Relaxed structures from a DFT study of Co on Sb's site in BiSbTe3 (P2/m)

They can include metastable forms and reference structures, such as a clean host or a free molecule. Learned potentials proposed many of the starting structures, and made any amorphous part.

A periodic cell (Bi10CoSb9Te30, charge -1, net moment 1 μB), relaxed in HSE06:
50
Lattice="-7.5259 8.6777 0.0044 5.0161 4.3389 10.3884 2.5098 8.6777 -10.3928" pbc="T T T"
Te -5.009 17.344 -10.372
Sb 1.296 10.864 -8.489
Bi -2.553 13.078 -8.396
Te 0.103 8.67 -6.757
Te 0.154 13.077 -6.803
Te 3.721 10.85 -6.694
Te -3.768 15.212 -6.629
Te -1.157 6.524 -3.744
Te -1.156 10.829 -3.687
Te -5.099 13.047 -3.693
Te -1.208 15.161 -3.742
Te 2.276 8.958 -3.385
Te 2.267 12.703 -3.372
Bi -2.485 8.707 -2.109
Sb -6.273 10.859 -2.063
Bi -2.478 12.927 -2.087
Sb 1.263 6.605 -1.971
Bi 4.979 12.968 -2.014
Sb 1.213 15.038 -1.997
Bi -2.54 17.328 -2.019
Co 1.156 10.827 -1.834
Te 0.145 8.913 -0.208
Te 0.178 12.743 -0.244
Te 0.005 4.313 -0.016
Te -3.761 6.497 -0.008
Te -3.756 10.836 -0.024
Te -3.758 15.182 0.02
Te 3.776 15.187 -0.022
Te 0.026 17.343 0.008
Te 3.843 10.847 0.054
Sb 6.272 10.882 1.9
Bi 2.507 4.334 1.982
Sb -1.232 6.502 1.972
Bi -5.041 8.672 2.023
Bi 2.503 8.651 1.97
Sb -1.212 10.84 1.953
Bi 2.525 13.022 2.005
Sb -1.219 15.22 2.048
Te 5.129 8.611 3.641
Te -2.375 8.66 3.623
Te -2.403 12.986 3.637
Te 1.21 6.492 3.696
Te 1.218 10.843 3.691
Te 1.22 15.194 3.726
Te 3.785 6.48 6.645
Te -0.073 8.676 6.708
Te -3.731 10.815 6.67
Te -0.109 13.014 6.688
Bi 2.516 8.671 8.347
Sb -1.256 10.782 8.362

A periodic cell (Bi10CoSb9Te30, charge -1, net moment 3 μB), relaxed in HSE06:
50
Lattice="-7.5259 8.6777 0.0044 5.0161 4.3389 10.3884 2.5098 8.6777 -10.3928" pbc="T T T"
Te 2.51 8.669 -10.36
Sb 1.288 10.862 -8.48
Bi -2.54 13.076 -8.394
Te 0.095 8.666 -6.76
Te 0.134 13.065 -6.796
Te 3.716 10.853 -6.686
Te -3.799 15.21 -6.657
Te -1.163 6.519 -3.743
Te -5.093 13.018 -3.679
Te -1.198 15.164 -3.74
Te -1.085 10.828 -3.63
Te 2.343 8.822 -3.501
Te 2.334 12.841 -3.485
Bi -2.468 8.688 -2.081
Bi -2.471 12.942 -2.058
Sb 1.273 6.587 -1.988
Sb -6.273 10.851 -2.049
Bi 4.978 12.983 -2.02
Sb 1.228 15.055 -1.995
Bi -2.537 17.319 -2.031
Co 1.136 10.828 -1.886
Te 0.134 12.854 -0.159
Te 0.099 8.815 -0.142
Te -0.001 4.322 -0.002
Te -3.756 6.502 -0.01
Te -3.748 10.837 -0.019
Te 3.771 10.843 0.005
Te -3.763 15.178 0.01
Te 3.778 15.19 -0.018
Te 0.014 17.349 0.013
Sb 6.258 10.88 1.893
Bi 2.505 4.329 1.982
Sb -1.221 6.512 1.966
Bi -5.047 8.676 2.026
Bi 2.508 8.65 1.989
Sb -1.214 10.84 1.977
Bi 2.516 13.02 2.01
Sb -1.213 15.202 2.015
Te 5.121 8.618 3.623
Te -2.379 8.676 3.629
Te -2.404 12.979 3.637
Te 1.211 6.49 3.698
Te 1.222 10.84 3.702
Te 1.213 15.191 3.704
Te 3.798 6.487 6.653
Te -0.074 8.686 6.716
Te -3.733 10.817 6.669
Te -0.097 13.02 6.709
Bi 2.519 8.671 8.354
Sb -1.263 10.784 8.37

A periodic cell (Bi10CoSb9Te30), relaxed in DD-RSH-CAM with forces of up to 0.12 eV/Å left:
50
Lattice="-7.5259 8.6777 0.0044 5.0161 4.3389 10.3884 2.5098 8.6777 -10.3928" pbc="T T T"
Sb 1.293 10.869 -8.482
Bi -2.535 13.029 -8.44
Te 0.118 13.047 -6.779
Te 0.075 8.694 -6.743
Te 3.707 10.856 -6.675
Te -3.863 15.211 -6.668
Te -1.174 6.519 -3.761
Te -1.232 15.171 -3.763
Te -5.079 13.044 -3.695
Te 2.24 9.013 -3.393
Te -0.825 10.844 -3.431
Te 2.251 12.66 -3.381
Bi -2.47 8.682 -2.051
Sb -6.267 10.851 -2.067
Bi 5.007 12.964 -2.051
Sb 1.247 6.589 -1.978
Bi -2.453 12.996 -2.029
Sb 1.225 15.079 -2.007
Bi -2.549 17.36 -2.032
Co 1.235 10.843 -1.707
Te 0.134 8.901 -0.175
Te 3.506 10.845 -0.164
Te 0.14 12.776 -0.17
Te -0.002 4.334 -0.032
Te -3.753 6.506 -0.032
Te -3.773 10.836 -0.019
Te -3.75 15.186 0.014
Te 3.751 15.198 -0.023
Te 0.005 17.353 -0.024
Te -0.004 21.672 -0.009
Bi 2.492 4.349 1.998
Sb -1.241 6.485 2.011
Bi -5.016 8.714 1.997
Bi 2.504 8.68 2.01
Sb -1.224 10.85 1.974
Sb 6.329 10.906 1.987
Bi 2.514 13.021 2.004
Sb -1.243 15.227 2.057
Te 1.202 6.493 3.733
Te -2.415 8.646 3.665
Te 5.122 8.633 3.676
Te 1.211 10.848 3.735
Te -2.412 12.998 3.667
Te 1.231 15.197 3.721
Te 3.778 6.481 6.599
Te -3.725 10.826 6.634
Te -0.089 8.65 6.682
Te -0.066 13.04 6.666
Bi 2.519 8.657 8.314
Sb -1.251 10.801 8.366

A periodic cell (Bi10CoSb9Te30, net moment 2 μB), relaxed in DD-RSH-CAM with forces of up to 0.11 eV/Å left:
50
Lattice="-7.5259 8.6777 0.0044 5.0161 4.3389 10.3884 2.5098 8.6777 -10.3928" pbc="T T T"
Te 2.505 8.669 -10.371
Sb 1.273 10.874 -8.434
Bi -2.532 13.052 -8.406
Te 0.087 8.675 -6.691
Te 0.107 13.027 -6.738
Te 3.708 10.851 -6.64
Te -3.826 15.206 -6.632
Te -1.163 6.521 -3.774
Te -1.2 15.175 -3.793
Te -5.101 13.027 -3.713
Te 2.357 8.768 -3.552
Te -1.088 10.841 -3.65
Te 2.364 12.929 -3.554
Bi -2.464 8.698 -2.079
Sb -6.26 10.834 -2.061
Bi -2.458 12.971 -2.081
Bi 4.989 12.986 -2.063
Sb 1.284 6.548 -2.005
Sb 1.252 15.113 -2.02
Bi -2.542 17.327 -2.049
Co 1.243 10.841 -1.837
Te 0.052 8.759 -0.074
Te 0.076 12.912 -0.093
Te -0.015 4.312 0.012
Te -3.772 6.499 -0.015
Te 3.76 6.513 0.01
Te -3.758 10.84 -0.013
Te 3.692 10.854 -0.048
Te 3.761 15.186 -0.016
Te 0.001 17.377 0.011
Bi 2.499 4.348 2.015
Sb -1.239 6.516 1.991
Bi -5.036 8.695 2.015
Bi 2.514 8.67 2.012
Sb -1.224 10.854 1.985
Sb 6.29 10.888 1.98
Bi 2.511 13.015 2.036
Sb -1.226 15.209 2.044
Te 1.203 6.5 3.742
Te 5.117 8.647 3.694
Te -2.405 8.668 3.673
Te -2.401 13 3.691
Te 1.195 15.188 3.742
Te 1.199 10.837 3.756
Te 3.806 6.501 6.607
Te -3.741 10.832 6.617
Te -0.098 8.682 6.7
Te -0.09 13.024 6.674
Bi 2.527 8.675 8.338
Sb -1.274 10.805 8.392

A periodic cell (Bi10CoSb9Te30, charge -1, net moment 3 μB), relaxed in DD-RSH-CAM:
50
Lattice="-7.5259 8.6777 0.0044 5.0161 4.3389 10.3884 2.5098 8.6777 -10.3928" pbc="T T T"
Sb 1.27 10.883 -8.431
Bi -2.533 13.055 -8.361
Te 0.126 13.035 -6.751
Te 0.107 8.669 -6.715
Te 3.713 10.857 -6.641
Te -3.811 15.207 -6.622
Te -1.179 6.525 -3.755
Te -1.2 15.174 -3.752
Te -1.167 10.836 -3.664
Te -5.102 13.04 -3.682
Te 2.363 8.766 -3.558
Te 2.365 12.92 -3.546
Sb 1.267 6.556 -2.007
Bi -2.488 8.69 -2.05
Sb -6.274 10.848 -2.026
Co 1.163 10.842 -2.025
Bi -2.48 12.971 -2.046
Bi 4.991 12.994 -2.032
Sb 1.244 15.104 -2.017
Bi -2.535 17.337 -2.03
Te 0.046 8.759 -0.069
Te 0.082 12.892 -0.096
Te -0.002 4.33 -0.002
Te -3.762 6.507 0.002
Te 3.76 6.504 0.01
Te -7.512 8.672 0.002
Te -3.761 10.843 -0.009
Te 3.77 10.848 0.001
Te 3.77 15.194 -0.007
Te 0.015 17.352 0.007
Sb 6.269 10.873 1.93
Bi 2.503 4.348 2.026
Sb -1.226 6.536 1.959
Bi -5.034 8.685 2.049
Bi 2.513 8.677 2.021
Sb -1.214 10.846 1.954
Bi 2.515 13.026 2.027
Sb -1.221 15.191 1.994
Te 1.206 6.505 3.735
Te 5.138 8.639 3.655
Te -2.386 8.664 3.665
Te 1.206 10.853 3.747
Te -2.398 12.998 3.665
Te 1.195 15.186 3.742
Te 3.802 6.493 6.631
Te -3.726 10.833 6.65
Te -0.096 8.673 6.707
Te -0.103 13.023 6.706
Bi 2.513 8.666 8.343
Sb -1.272 10.818 8.395

A periodic cell (Bi10CoSb9Te30, charge -2, net moment 2 μB), relaxed in DD-RSH-CAM with forces of up to 0.17 eV/Å left:
50
Lattice="-7.5259 8.6777 0.0044 5.0161 4.3389 10.3884 2.5098 8.6777 -10.3928" pbc="T T T"
Sb 1.258 10.897 -8.424
Bi -2.535 13.073 -8.353
Te 0.118 13.025 -6.753
Te 0.103 8.659 -6.713
Te 3.713 10.865 -6.635
Te -3.809 15.208 -6.62
Te -1.17 6.539 -3.754
Te -1.193 15.158 -3.766
Te -1.161 10.832 -3.683
Te -5.097 13.042 -3.675
Te 2.352 8.772 -3.551
Te 2.35 12.909 -3.546
Bi -2.468 8.722 -2.064
Bi -2.449 12.936 -2.061
Sb 1.301 6.572 -2.025
Sb -6.274 10.849 -2.019
Co 1.184 10.834 -2.028
Bi 4.957 12.999 -2.048
Sb 1.253 15.079 -2.035
Bi -2.559 17.318 -2.048
Te 0.077 12.903 -0.063
Te -0.007 4.323 0.018
Te -3.77 6.509 0.012
Te 3.76 6.501 0.017
Te -7.512 8.674 0.004
Te 0.029 8.739 -0.029
Te -3.764 10.846 -0.005
Te 3.781 10.848 0.01
Te 3.771 15.192 -0.001
Te 0.011 17.362 0.018
Sb -1.217 6.571 1.929
Sb -1.203 10.849 1.942
Sb 6.241 10.857 1.908
Bi 2.507 4.354 2.037
Bi 2.528 8.667 2.016
Bi 2.519 13.027 2.038
Sb -1.194 15.16 1.972
Bi -5.051 8.679 2.054
Te 5.144 8.641 3.645
Te 1.202 6.512 3.733
Te -2.387 8.665 3.657
Te 1.205 10.852 3.74
Te -2.395 13.006 3.664
Te 1.195 15.185 3.746
Te 3.8 6.503 6.63
Te -3.739 10.825 6.644
Te -0.1 8.674 6.714
Te -0.11 13.028 6.718
Bi 2.516 8.68 8.352
Sb -1.286 10.819 8.411

A periodic cell (Bi10CoSb9Te30, charge -2, net moment 4 μB), relaxed in DD-RSH-CAM:
50
Lattice="-7.5259 8.6777 0.0044 5.0161 4.3389 10.3884 2.5098 8.6777 -10.3928" pbc="T T T"
Sb 1.267 10.884 -8.44
Bi -2.528 13.055 -8.367
Te 0.118 13.033 -6.763
Te 0.108 8.664 -6.729
Te 3.696 10.851 -6.647
Te -3.835 15.194 -6.639
Te -1.186 6.517 -3.754
Te -5.088 13.062 -3.673
Te -1.194 15.182 -3.745
Te -1.14 10.843 -3.646
Te 2.366 8.781 -3.538
Te 2.359 12.916 -3.538
Sb 1.268 6.539 -2.008
Bi -2.487 8.688 -2.035
Sb -6.282 10.837 -2.002
Co 1.182 10.848 -2.013
Bi -2.482 12.981 -2.024
Bi 4.997 12.994 -2.024
Sb 1.248 15.117 -2.005
Bi -2.52 17.333 -2.025
Te 0.048 8.764 -0.052
Te 0.077 12.888 -0.083
Te 0.004 4.333 0.004
Te -3.767 6.515 0.003
Te -7.512 8.676 -0.009
Te -3.768 10.84 -0.008
Te 3.745 10.839 -0.008
Te -3.765 15.178 0.008
Te 3.765 15.191 -0.012
Te 0.002 17.352 0.003
Sb -1.233 6.542 1.938
Sb -1.216 10.847 1.942
Sb 6.274 10.875 1.91
Bi 2.509 4.347 2.027
Bi -5.037 8.692 2.049
Bi 2.521 8.673 2.013
Bi 2.525 13.017 2.024
Sb -1.217 15.178 1.976
Te 5.143 8.629 3.629
Te 1.198 6.498 3.728
Te -2.406 8.653 3.65
Te 1.208 10.851 3.734
Te -2.404 12.988 3.65
Te 1.205 15.184 3.719
Te 3.799 6.494 6.643
Te -0.092 8.681 6.721
Te -3.718 10.835 6.654
Te -0.096 13.044 6.724
Bi 2.517 8.674 8.358
Sb -1.277 10.82 8.416

A periodic cell (Bi10CoSb9Te30, net moment 2 μB), relaxed in DD-RSH-CAM:
50
Lattice="-7.5259 8.6777 0.0044 5.0161 4.3389 10.3884 2.5098 8.6777 -10.3928" pbc="T T T"
Te -5.002 17.353 -10.354
Sb 1.284 10.864 -8.449
Bi -2.54 13.08 -8.342
Te 0.101 8.679 -6.704
Te 0.142 13.053 -6.749
Te 3.712 10.861 -6.631
Te -3.772 15.211 -6.565
Te -1.169 6.524 -3.78
Te -1.209 15.183 -3.788
Te -1.181 10.831 -3.729
Te -5.11 13.04 -3.716
Te 2.331 8.852 -3.508
Te 2.351 12.862 -3.524
Bi -2.486 8.694 -2.1
Sb -6.281 10.843 -2.068
Bi -2.488 12.947 -2.092
Sb 1.26 6.58 -1.996
Bi 4.987 12.99 -2.022
Sb 1.229 15.071 -2.018
Bi -2.529 17.328 -2.046
Co 1.114 10.859 -1.945
Te 0.133 12.834 -0.177
Te 0.085 8.82 -0.141
Te -0.002 4.324 -0.003
Te -3.763 6.502 -0.001
Te 3.76 6.51 0.01
Te -3.754 10.839 -0.015
Te 3.765 15.193 -0.012
Te 0.016 17.354 0.03
Te 3.838 10.859 0.06
Sb 6.274 10.886 1.933
Bi 2.5 4.343 2.012
Sb -1.231 6.519 1.983
Bi 2.495 8.658 2.007
Sb -1.224 10.848 1.985
Bi 2.52 13.021 2.043
Bi -5.048 8.679 2.074
Sb -1.231 15.223 2.055
Te 1.211 6.495 3.741
Te 5.112 8.633 3.678
Te -2.374 8.677 3.672
Te 1.212 10.839 3.747
Te -2.41 12.983 3.681
Te 1.193 15.186 3.761
Te 3.792 6.495 6.619
Te -3.738 10.829 6.634
Te -0.083 8.683 6.697
Te -0.109 13.007 6.673
Bi 2.524 8.678 8.346
Sb -1.274 10.787 8.372

A periodic cell (Bi10CoSb9Te30, charge -1, net moment 1 μB), relaxed in DD-RSH-CAM:
50
Lattice="-7.5259 8.6777 0.0044 5.0161 4.3389 10.3884 2.5098 8.6777 -10.3928" pbc="T T T"
Te -5.002 17.344 -10.374
Sb 1.294 10.858 -8.475
Bi -2.539 13.064 -8.377
Te 0.138 13.044 -6.774
Te 0.112 8.67 -6.732
Te 3.72 10.853 -6.66
Te -3.786 15.208 -6.613
Te -1.166 6.519 -3.773
Te -1.204 15.167 -3.776
Te -1.155 10.826 -3.709
Te -5.105 13.042 -3.705
Te 2.327 8.853 -3.504
Te 2.332 12.825 -3.504
Bi -2.481 8.694 -2.1
Sb -6.276 10.853 -2.052
Bi -2.477 12.941 -2.084
Sb 1.269 6.586 -1.99
Bi 4.987 12.981 -2.036
Sb 1.231 15.065 -2.014
Bi -2.535 17.325 -2.038
Co 1.169 10.841 -1.871
Te 0.125 12.839 -0.155
Te 0.089 8.825 -0.136
Te 0.002 4.326 -0.015
Te -3.755 6.499 -0.011
Te -3.753 10.834 -0.021
Te 3.804 10.844 0.025
Te -3.757 15.18 0.012
Te 3.773 15.188 -0.019
Te 0.018 17.339 0.01
Sb 6.278 10.879 1.915
Bi 2.508 4.337 1.999
Sb -1.229 6.507 1.975
Bi -5.035 8.675 2.038
Bi 2.505 8.654 1.999
Sb -1.213 10.839 1.969
Bi 2.521 13.02 2.025
Sb -1.215 15.206 2.028
Te 5.128 8.626 3.649
Te 1.211 6.486 3.73
Te -2.378 8.663 3.656
Te 1.222 10.84 3.731
Te -2.404 12.983 3.661
Te 1.216 15.189 3.746
Te 3.794 6.485 6.617
Te -3.733 10.817 6.636
Te -0.084 8.671 6.691
Te -0.109 13.014 6.682
Bi 2.521 8.668 8.338
Sb -1.266 10.789 8.37

A periodic cell (Bi10CoSb9Te30, charge -1, net moment 3 μB), relaxed in DD-RSH-CAM:
50
Lattice="-7.5259 8.6777 0.0044 5.0161 4.3389 10.3884 2.5098 8.6777 -10.3928" pbc="T T T"
Te -5.009 17.347 -10.374
Sb 1.286 10.862 -8.461
Bi -2.534 13.06 -8.379
Te 0.128 13.039 -6.765
Te 0.104 8.667 -6.729
Te 3.718 10.853 -6.652
Te -3.801 15.205 -6.631
Te -1.169 6.518 -3.772
Te -1.198 15.17 -3.773
Te -1.128 10.827 -3.682
Te -5.099 13.024 -3.7
Te 2.359 8.78 -3.564
Te 2.357 12.893 -3.552
Bi -2.474 8.687 -2.082
Bi -2.469 12.952 -2.07
Sb 1.278 6.569 -2.004
Sb -6.273 10.845 -2.041
Bi 4.985 12.985 -2.038
Sb 1.242 15.081 -2.015
Bi -2.535 17.32 -2.043
Co 1.168 10.831 -1.906
Te 0.071 8.775 -0.103
Te 0.103 12.885 -0.12
Te 0.002 4.324 -0.006
Te -3.755 6.504 -0.009
Te -3.751 10.837 -0.018
Te 3.765 10.842 -0.002
Te -3.761 15.174 0.009
Te 3.773 15.19 -0.017
Te 0.013 17.346 0.011
Sb 6.275 10.875 1.918
Bi 2.509 4.335 2.007
Sb -1.226 6.508 1.971
Bi -5.035 8.68 2.036
Bi 2.507 8.656 2.007
Sb -1.212 10.842 1.966
Bi 2.517 13.02 2.021
Sb -1.215 15.202 2.019
Te 1.212 6.488 3.732
Te 5.129 8.633 3.653
Te -2.384 8.666 3.655
Te 1.218 10.843 3.733
Te -2.402 12.984 3.663
Te 1.211 15.189 3.739
Te 3.801 6.489 6.621
Te -3.732 10.818 6.634
Te -0.085 8.681 6.694
Te -0.102 13.015 6.689
Bi 2.522 8.668 8.342
Sb -1.27 10.798 8.375
